aluminum titanium oxide (Al2Ti7O15) [C2/m] by DFT-r2SCAN (remark: the magnetic order is undecided) -> magnetic moment 0.13 μB per atom
SrPrAlO4 [I4mm] by DFT-r2SCAN (remark: 4f moments left out) -> magnetic moment 0.00 μB per atom
sodium copper niobium oxide (Na3CuNb4O12) [P-1] by DFT-r2SCAN -> magnetic moment 0.00 μB per atom
K2PbSnI2Cl4 [P21/c] by r2SCAN+rVV10 -> magnetic moment 0.00 μB per atom
In2Se3 [P21/c] by r2SCAN+rVV10 -> magnetic moment 0.00 μB per atom
cadmium tin selenide (Cd14SnSe16) [Cmm2] by r2SCAN+rVV10 -> magnetic moment 0.00 μB per atom
Lu2TeSI2 [P21/m] by DFT-HSE06 -> magnetic moment 0.00 μB per atom
manganese nickel antimonide (Mn3NiSb3) [Pnma] by DFT-r2SCAN -> magnetic moment 1.58 μB per atom
La2MgTiO6 [P21/c] by DFT-r2SCAN -> magnetic moment 0.00 μB per atom
Ba2OsO6 [C2/m] by DFT-r2SCAN -> magnetic moment 0.00 μB per atom
thallium metaborate [Pnma] by r2SCAN+rVV10 -> magnetic moment 0.00 μB per atom
intermetallic HfNiCu2 [Pmmn] by DFT-r2SCAN -> magnetic moment 0.00 μB per atom